{"formula": "a-Si2N2O", "case": "one H2O molecule, at one cell's bottleneck, in a ring of 6 Si, 4 N and 2 O atoms, centred 1.89 Å from the nearest atom of the undisturbed glass, closest contact H to O 1.29 Å", "xc": "rev-vdW-DF2 on r2SCAN+rVV10 geometries", "remark": "not checked against measurements; a learned potential made the glass; for the intact gas, which may also react with the glass", "percolation barrier for permeation through the glass, measured from the free gas [eV]": 2.76, "bottleneck energy of the easiest diffusion path through the glass, relative to the most stable site [eV]": 3.39}
{"formula": "Si40O70 model of amorphous SiOₓ with x = 1.75", "case": "one NH3 molecule, at one cell's bottleneck, in a ring of 7 Si and 7 O atoms, centred 1.78 Å from the nearest atom of the undisturbed glass, closest contact N to Si 1.93 Å", "xc": "r2SCAN on r2SCAN+rVV10 geometries", "remark": "not checked against measurements; the glass is a bond-switching model", "percolation barrier for permeation through the glass, measured from the free gas [eV]": 0.66, "bottleneck energy of the easiest diffusion path through the glass, relative to the most stable site [eV]": 1.10}
{"formula": "amorphous TiSi2O6", "case": "one NH3 molecule, at one cell's bottleneck, in a ring of 1 Ti, 7 Si and 8 O atoms, centred 1.71 Å from the nearest atom of the undisturbed glass, closest contact H to O 1.98 Å", "xc": "rev-vdW-DF2 on r2SCAN+rVV10 geometries", "remark": "not checked against measurements; a learned potential made the glass; a lower path may be missing", "percolation barrier for permeation through the glass, measured from the free gas [eV]": 0.89, "bottleneck energy of the easiest diffusion path through the glass, relative to the most stable site [eV]": 2.33}
{"formula": "a-As2Se3", "case": "one N2 molecule, at one supercell's bottleneck, with a closest N–Se contact of 2.76 Å and its centre 2.36 Å from the nearest atom of the empty host", "xc": "rev-vdW-DF2 on r2SCAN+rVV10 geometries", "remark": "not checked against measurements; a learned potential made the glass; one of the path's saddles is unconfirmed, so the barrier may be too low; a lower path may be missing", "percolation barrier for permeation through the glass, measured from the free gas [eV]": 0.99, "bottleneck energy of the easiest diffusion path through the glass, relative to the most stable site [eV]": 1.09}
{"formula": "amorphous GeO2", "case": "one Ar atom, at one cell's bottleneck, in a ring of 7 Ge and 7 O atoms, centred 1.51 Å from the nearest atom of the undisturbed glass, closest contact Ar to O 2.69 Å", "xc": "r2SCAN+rVV10", "remark": "not checked against measurements; a learned potential made the glass", "percolation barrier for permeation through the glass, measured from the free gas [eV]": 1.61, "bottleneck energy of the easiest diffusion path through the glass, relative to the most stable site [eV]": 1.91, "ZPVE contribution to the permeation energy barrier [eV]": 0.02}
{"formula": "a-GeSe2", "case": "one CH4 molecule, at one supercell's bottleneck, with a closest H–Se contact of 2.51 Å and its centre 2.5 Å from the nearest atom of the empty host", "xc": "r2SCAN on r2SCAN+rVV10 geometries", "remark": "not checked against measurements; a learned potential made the glass", "percolation barrier for permeation through the glass, measured from the free gas [eV]": 1.14, "bottleneck energy of the easiest diffusion path through the glass, relative to the most stable site [eV]": 1.18}
{"formula": "hydrogenated amorphous silicon carbide (SiC:H) with 42% H (modelled as Si40C44H60)", "case": "one Xe atom, at one cell's bottleneck, in a ring of 9 Si and 9 C atoms, centred 1.31 Å from the nearest atom of the undisturbed glass, closest contact Xe to H 2.27 Å", "xc": "r2SCAN+rVV10", "remark": "not checked against measurements; the glass is a bond-switching model", "percolation barrier for permeation through the glass, measured from the free gas [eV]": 3.67, "bottleneck energy of the easiest diffusion path through the glass, relative to the most stable site [eV]": 4.07, "ZPVE contribution to the permeation energy barrier [eV]": 0.02}
{"formula": "a-GeS2", "case": "one triplet O2 molecule, at one cell's bottleneck, in a ring of 9 Ge and 9 S atoms, centred 2.48 Å from the nearest atom of the undisturbed glass, closest contact O to S 3.00 Å", "xc": "r2SCAN+rVV10", "remark": "not checked against measurements; a learned potential made the glass; the search can miss sites where the gas takes an electron or reacts; the top is approximate, as no saddle converged", "percolation barrier for permeation through the glass, measured from the free gas [eV]": 0.13, "bottleneck energy of the easiest diffusion path through the glass, relative to the most stable site [eV]": 0.38, "ZPVE contribution to the permeation energy barrier [eV]": 0.03}
{"formula": "amorphous La2Si2O7", "case": "one N2 molecule, at one cell's bottleneck, centred 1.9 Å from the nearest atom of the undisturbed glass, closest contact N to O 2.39 Å", "xc": "PBE0-D3(BJ) on r2SCAN+rVV10 geometries", "remark": "not checked against measurements; a learned potential made the glass; bonds of the glass change; what the saddle joins is unconfirmed; a lower path may be missing; the top is approximate, as no saddle converged", "percolation barrier for permeation through the glass, measured from the free gas [eV]": 2.34, "bottleneck energy of the easiest diffusion path through the glass, relative to the most stable site [eV]": 1.90}
{"formula": "amorphous MgSiO3", "case": "one H2O molecule, at one cell's bottleneck, in a ring of 1 Mg, 5 Si and 6 O atoms, centred 1.23 Å from the nearest atom of the undisturbed glass, closest contact H to O 1.51 Å", "xc": "r2SCAN on r2SCAN+rVV10 geometries", "remark": "not checked against measurements; a learned potential made the glass; bonds of the glass change; for the intact gas, which may also react with the glass; one of the path's saddles is unconfirmed, so the barrier may be too low; a lower path may be missing", "percolation barrier for permeation through the glass, measured from the free gas [eV]": 1.21, "bottleneck energy of the easiest diffusion path through the glass, relative to the most stable site [eV]": 2.58}
{"formula": "a-Ga2O3", "case": "one Kr atom, at one cell's bottleneck, in a ring of 5 Ga and 5 O atoms, centred 1.58 Å from the nearest atom of the undisturbed glass, closest contact Kr to Ga 2.58 Å", "xc": "rev-vdW-DF2 on r2SCAN+rVV10 geometries", "remark": "not checked against measurements; a learned potential made the glass; bonds of the glass change; a lower path may be missing", "percolation barrier for permeation through the glass, measured from the free gas [eV]": 4.44, "bottleneck energy of the easiest diffusion path through the glass, relative to the most stable site [eV]": 2.52}
{"formula": "a-Na2Si2O5", "case": "one Ar atom, at one cell's bottleneck, in a ring of 4 Na, 3 Si and 7 O atoms, centred 0.98 Å from the nearest atom of the undisturbed glass, closest contact Ar to O 2.71 Å", "xc": "r2SCAN on r2SCAN+rVV10 geometries", "remark": "not checked against measurements; a learned potential made the glass; bonds of the glass change", "percolation barrier for permeation through the glass, measured from the free gas [eV]": 1.85, "bottleneck energy of the easiest diffusion path through the glass, relative to the most stable site [eV]": 1.59}
{"formula": "a-SnO2", "case": "one Ar atom, at one cell's bottleneck, in a ring of 5 Sn and 5 O atoms, centred 1.46 Å from the nearest atom of the undisturbed glass, closest contact Ar to O 2.46 Å", "xc": "PBE0-D3(BJ) on r2SCAN+rVV10 geometries", "remark": "not checked against measurements; a learned potential made the glass; bonds of the glass change", "percolation barrier for permeation through the glass, measured from the free gas [eV]": 4.00, "bottleneck energy of the easiest diffusion path through the glass, relative to the most stable site [eV]": 2.86}
{"formula": "a-MgAl2O4", "case": "one H2 molecule, at one cell's bottleneck, in a ring of 4 Al, 1 Mg and 5 O atoms, centred 1.55 Å from the nearest atom of the undisturbed glass, closest contact H to O 1.89 Å", "xc": "rev-vdW-DF2 on r2SCAN+rVV10 geometries", "remark": "not checked against measurements; a learned potential made the glass", "percolation barrier for permeation through the glass, measured from the free gas [eV]": 1.83, "bottleneck energy of the easiest diffusion path through the glass, relative to the most stable site [eV]": 1.82}
{"formula": "a-SiCN:H with 21 at.% H (modeled as Si46N32C26H28)", "case": "one Ar atom, at one cell's bottleneck, in a ring of 10 Si, 6 C and 4 N atoms, centred 1.69 Å from the nearest atom of the undisturbed glass, closest contact Ar to H 2.24 Å", "xc": "PBE0-D3(BJ) on r2SCAN+rVV10 geometries", "remark": "not checked against measurements; the glass is a bond-switching model", "percolation barrier for permeation through the glass, measured from the free gas [eV]": 0.78, "bottleneck energy of the easiest diffusion path through the glass, relative to the most stable site [eV]": 0.94}
{"formula": "amorphous CaMgSi2O6", "case": "one N2 molecule, at one cell's bottleneck, in a ring of 1 Ca, 1 Mg, 4 Si and 6 O atoms, centred 1.71 Å from the nearest atom of the undisturbed glass, closest contact N to Ca 2.47 Å", "xc": "r2SCAN on r2SCAN+rVV10 geometries", "remark": "not checked against measurements; a learned potential made the glass; bonds of the glass change", "percolation barrier for permeation through the glass, measured from the free gas [eV]": 2.22, "bottleneck energy of the easiest diffusion path through the glass, relative to the most stable site [eV]": 1.42}